Calculated properties

- FeSi-type ruthenium monosilicide in P2₁3, interstitial As (Asᵢ), using elemental reference phases for the atomic chemical potentials: HSE06 (remark: an unsure finite-size correction; not converged with the cell's size; a lower state may be missing; the guest may have taken a host atom's site; not checked against measurements) E_form (E_F at midgap) 7.02 eV, stable charge state q at midgap E_F 1 e, defect formation energy of the +1 charge state for E_F at the valence band edge 6.64 eV
- AlMe2Cl adsorbed on GaAs(100)-(2×2), ending in As-S pairs, coverage 0.78 × 10¹⁴ cm⁻², molecular state: rev-vdW-DF2//r2SCAN+rVV10 (remark: not checked against measurements) adsorption energy referenced to ½ [Me2AlCl]2 -0.52 eV
- InP in F-43m, coherent twin boundary on (111), a rotation twin, under 3% tensile strain along the plane's normal, counting the work against that constant stress: LDA on r2SCAN geometries potential energy offset for electrons across the fault, cation-face side minus anion-face side 0.005 eV
- a-SiCN:H with 39 at.% H (modeled as Si₃₆N₂₂C₂₈H₅₄), reaction Si-CH3 + H2O → Si-OH + CH4 of one molecule with one Si-CH3 bond, transition structure for one typical scissile bond (originally 1.87 Å), attack at Si bearing 2 N and 2 C, leaving-group C attached to 3 H and 1 Si at 110°, 111° and 113° to the intact bond: r2SCAN+rVV10 (remark: the glass is a bond-switching model) Bader charge on Si at the site of attack 2.93 e, Bader charge q(C) of the leaving atom -0.57 e, Bader effective charge of the O atom originating from the molecule -1.33 e, AIM charge on the hydrogen atom being transferred 0.40 e
- gas-phase reaction Ru(tmm)(CO)2 + Si(CH3)(OSiH3)3 → Ru(Si(OSiH3)3)(CH3)(tmm)(CO)2, second reactant: a molecular model of a methyl; surface modeled: a low-k organosilicate; tmm: trimethylenemethane: transition-state theory with Eckart tunneling on PBE0-D3(BJ)//ωB97X-D3(BJ) (remark: not checked against measurements; the pair has a much lower bound form, so the molecule may stay on the site instead) log10 k at 100 °C (high-pressure limit, k in cm³ molecule⁻¹ s⁻¹) -21.6, log10 k at 200 °C (high-pressure limit, k in cm³ molecule⁻¹ s⁻¹) -20.7, log10 k at 300 °C (high-pressure limit, k in cm³ molecule⁻¹ s⁻¹) -20.0, log10 k at 400 °C (high-pressure limit, k in cm³ molecule⁻¹ s⁻¹) -19.5
- the gas-phase dissociative ionization e⁻ + AlH2(OSiH3) → AlH(OSiH3) + H⁺ + 2 e⁻: B2GP-PLYP-D3(BJ)//ωB97X-D3(BJ) (remark: not checked against measurements) thermochemical threshold at 0 K 17.08 eV
- amorphous oxide with a metal composition of In:Ga:Zn = 10:1:1, O atom (bonded to 3 In; 2.86 Å from the defect) at an O vacancy holding one H (charge -1; as H on metal; the missing O was bonded to 3 In; nearest metals In at 2.1 Å, In at 2.2 Å, In at 2.4 Å, Ga at 2.9 Å and In at 3.5 Å): r2SCAN (remark: such values missed their lab check; a learned potential made the glass; it may ionize in a larger cell; metals trap two of the electrons, and in HSE06 such forms are almost never as stable as charge +1; includes a lasting rearrangement of the glass) ¹⁷O quadrupole coupling constant (C_Q) 5.94 MHz, quadrupolar asymmetry 0.27
- (Ga, Ta) co-doped rutile TiO₂ with 3 Ga and 3 Ta on Ti sites in 8 formula units, one quasi-random cell, stress-free, space group Imm2, the ideal rutile cell's axes a ≤ b, single domain at 0 K and fixed strain: LDA (remark: the same calculation in r2SCAN+rVV10 missed its lab check; undoped rutile TiO2 comes out much too soft) smallest principal static dielectric constant ε_s,min 31.1, intermediate principal static relative permittivity 41.5, static dielectric constant ε_s (largest principal component) 60.8
- reaction TeBr(NH₂)(g) + e⁻ → TeBr⁺(g) + NH₂⁻(g) + e⁻: CCSD(T)//ωB97X-D3(BJ) (remark: not checked against measurements) thermochemical threshold at 0 K 10.25 eV
- amorphous InGaZnO4 of low density (5.53 g/cm³), O atom (neighbours Ga at 1.82 Å (which has 4 O), Zn at 1.95 Å (4 O), Ga at 1.96 Å (3 O); 3.04 Å from the defect) at an O vacancy (charge 0; the missing O was bonded to 1 In and 2 Ga; nearest metals Ga at 1.5 Å, In at 1.7 Å, Ga at 2.5 Å, Zn at 3.3 Å and In at 3.4 Å): r2SCAN (remark: such values missed their lab check; a learned potential made the glass) ¹⁷O quadrupole coupling constant (C_Q) 4.76 MHz, quadrupolar asymmetry 0.50
- gas-phase dissociation MoEtCl3⁻ → MoEtCl2 + Cl⁻: ωB97M-V//ωB97X-D3(BJ) (remark: not checked against measurements) D(0 K) 2.52 eV
- N DB with two Si back bonds and one Ga back bond near the Si₃N₄/GaN interfaces on the polar faces, 1.1 Å into the amorphous Si3N4 from interface 1, the Ga face, (0001), of GaN against Si3N4, total charge 0, reaction: N-H → bare N + H on a nearby anion: HSE06 (remark: one path at one site in one model; not checked against measurements) forward reaction barrier 2.35 eV, activation energy of the reverse reaction 2.14 eV, reaction energy 0.21 eV